Simulation summary

We ran PBEsol+D3 on MgZn₂O₃ (#44) and found that its energy relative to the Cm order with 39% unlike pairs is -2.314 meV/atom.
We ran Stillinger-Weber (force field) on Cd₃SeTe₂ (#8) and found that its energy relative to the Cm order with 39% unlike pairs is -3.423 meV/atom.
When In2SeS (Cm) (Cm order with 67% unlike pairs) is calculated with PET-OMat-S (machine-learned potential) (remark: doubtful: it includes the strain energy of another functional's geometry), the energy relative to the Cm order with 39% unlike pairs is -1.669 meV/atom.
We ran GGA-PBE on GaAl₂N₃ (#8) (44% unlike-species pairs, Cm ordering) and found that its energy relative to the Cm order with 39% unlike pairs is 0.821 meV/atom.